bare Cu(100), reaction Ru(EtCp)2 → C14H17Ru* + H* (by C-H scission; Ru(EtCp)2 = bis(ethylcyclopentadienyl)ruthenium) at a full inhibitor layer of (dimethylamino)trimethylsilane (bound by SiMe3(NMe2) → SiC5H14N* + ½ H2; 2.0 per nm²), less one molecule per cell,, 1.01 nm² cell, gas at 10 Pa by transition-state theory on r2SCAN+rVV10 (remark: not checked against measurements; crowded by its periodic images; with estimated vibrations) → Arrhenius activation energy E$_a$ with the adsorbed state as initial state, T = 250 °C 0.92 eV, log10 of the forward prefactor in s⁻¹ at 250 °C, with the adsorbed state as the initial state 13.7, log10 of the first-order rate constant for reaction of the adsorbed species, in s⁻¹, at 250 °C 4.8
pristine C54-TiSi$_2$(001), reaction C6H9* + H2O → hexyne + OH* at a full inhibitor layer of 3-hexyne (bound by hexyne → C6H9* + H*; 2.6 per nm²), 1.57 nm² cell, gas at 10 Pa by transition-state theory on r2SCAN+rVV10 (remark: this method missed its lab check on layers' densities and losses; the slab has a lower form; with estimated vibrations) → Arrhenius activation energy E$_a$ with the adsorbed state as initial state, T = 250 °C 0.20 eV, log10 of the forward prefactor in s⁻¹ at 250 °C, with the adsorbed state as the initial state 11.8, log10 of the first-order rate constant for reaction of the adsorbed species, in s⁻¹, at 250 °C 9.8, base-10 logarithm of the reverse rate coefficient in s⁻¹ at 250 °C 6.7, activation energy from the local Arrhenius slope for gaseous product desorption at 250 °C 1.63 eV, log10(A$_{des}$ / s⁻¹) for the gaseous product at 250 °C 19.4
bare Ir(111), reaction MoO2Cl2 → MoO2Cl* + Cl* at a full inhibitor layer of (dimethylamino)trimethylsilane (bound by SiMe3(NMe2) → SiC5H14N* + ½ H2; 1.9 per nm²), 1.59 nm² cell, gas at 10 Pa by transition-state theory on optB88-vdW//r2SCAN+rVV10 (remark: not checked against measurements; from a constrained structure, not a true saddle; the inhibitors move aside, over an unknown barrier; the top may be a constrained point on the way into the layer; with estimated vibrations) → Arrhenius activation energy E$_a$ with the adsorbed state as initial state, T = 400 °C 0.64 eV, log10 of the first-order rate constant for reaction of the adsorbed species, in s⁻¹, at 400 °C 8.8, base-10 logarithm of the reverse rate coefficient in s⁻¹ at 400 °C 5.8, log10 of the gross forward rate per site in s⁻¹ at 400 °C, not corrected for the reverse reaction 0.5
clean (110) surface of tungsten, reaction MoCp2H2 → MoH(C5H5)2* + H* (MoCp2H2 = bis(cyclopentadienyl)dihydridomolybdenum) at a full inhibitor layer of aniline (bound by aniline → C6H6N* + ½ H2; 2.7 per nm²), less one molecule per cell,, 1.48 nm² cell, gas at 10 Pa by transition-state theory on r2SCAN+rVV10 (remark: not checked against measurements; from a constrained structure, not a true saddle; with estimated vibrations) → Arrhenius activation energy E$_a$ with the adsorbed state as initial state, T = 250 °C 0.21 eV, log10 of the forward prefactor in s⁻¹ at 250 °C, with the adsorbed state as the initial state 13.1, log10 of the first-order rate constant for reaction of the adsorbed species, in s⁻¹, at 250 °C 11.1, log10 of the probability of reaction per gas-surface collision at 250 °C 0.0